Computed values

## TiC (Fm-3m), (210) surface, 15.5 Å slab, relaxed in the 1×1 cell, cut between atomic planes 0.97 Å apart, with Ti and C outermost on both sides, for the C atom 0.94 Å below the outermost atom
r2SCAN meta-GGA results
remark: may depend on the slab's thickness
outward displacement from the bulk site: -0.01 Å
lateral displacement from the bulk site: 0.05 Å
Bader charge: -1.67 e
shortest C-Ti distance: 1.948 Å

## hexagonal cobalt metal (P6_3/mmc), alternating A- and B-type close-packed steps on the (0001) surface, stepped (01-18) surface, unreconstructed, one-layer-high steps alternating between two types, terraces 8.5 Å wide, Co coordinated 11-fold within 2.92 Å
DFT (PBEsol) results
outward displacement from the bulk site (normal to the vicinal surface): 0.04 Å
mean change in its bond lengths from the bulk: -0.4 %
centre of its occupied d states (relative to the Fermi level): -2.17 eV
atomic magnetic moment: 1.58 μB

## cubic Pt3Ti (Pm-3m), (111) facet, L1₂ structure, 15.8-Å-thick slab relaxed in the 1×1 cell, cleavage between layers separated by 2.26 Å, mixed Pt/Ti outer layers on both sides, the Ti atom lying 0.15 Å below the outermost atom
r2SCAN meta-GGA results
outward displacement from the bulk site: -0.13 Å
lateral displacement from the bulk site: 0.00 Å
Bader charge: 1.62 e
shortest Ti-Pt distance: 2.689 Å

## GeTe (R3m), (0001) surface, polar rhombohedral structure, 18.4 Å slab, relaxed in the 1×1 cell, cut between atomic planes 2.24 Å apart, with Ge outermost on one side and Te on the other, on the side cut with Ge outermost, for the Te atom 1.43 Å below the outermost atom
r2SCAN meta-GGA results
remark: may depend on the slab's thickness
outward displacement from the bulk site: 0.16 Å
lateral displacement from the bulk site: 0.00 Å
Bader charge: -0.36 e
shortest Te-Ge distance: 2.811 Å

## tetragonal tantalum trialuminide (I4/mmm), (110) facet, relaxed 1×1 D0_22 slab (16.3 Å thick, cut at a 1.36 Å layer gap, Al termination opposite an Ta+Al termination), Al-terminated face, Ta atom 1.24 Å below the outermost atom
r2SCAN meta-GGA results
outward displacement from the bulk site: 0.00 Å
lateral displacement from the bulk site: 0.00 Å
Bader charge: -0.85 e
shortest Ta-Al distance: 2.715 Å

## hexagonal titanium diboride (P6/mmm), (10-10) facet, AlB2 structure, slab thickness 15.7 Å, relaxed in a 1×1 cell, interlayer spacing 0.87 Å at the cut, B and Ti terminations on opposite surfaces, B-terminated side, Ti at a depth of 1.53 Å from the outermost atom
r2SCAN meta-GGA results
remark: r2SCAN probably overstates the clean faces' magnetism
outward displacement from the bulk site: -0.04 Å
lateral displacement from the bulk site: 0.00 Å
Bader charge: 1.50 e
shortest Ti-B distance: 2.224 Å

## tetragonal zirconium trialuminide (I4/mmm), (100) facet, D023 structure, 16.0 Å slab, relaxed in the 1×1 cell, cut between atomic planes 2.00 Å apart, with Zr and Al outermost on both sides, for the Al atom 0.08 Å below the outermost atom
r2SCAN meta-GGA results
outward displacement from the bulk site: 0.07 Å
lateral displacement from the bulk site: 0.00 Å
Bader charge: -0.55 e
shortest Al-Al distance: 2.814 Å

## tetragonal CuAu (P4/mmm), (001) facet, L1₀, 17.9 Å slab relaxed in a 1×1 surface cell, cleaved between planes 1.79 Å apart, Cu-terminated on one face and Au-terminated on the other, outermost Cu atom of the Cu-terminated face
r2SCAN meta-GGA results
outward displacement from the bulk site: -0.08 Å
lateral displacement from the bulk site: 0.00 Å
Bader charge: 0.19 e
shortest Cu-Au distance: 2.638 Å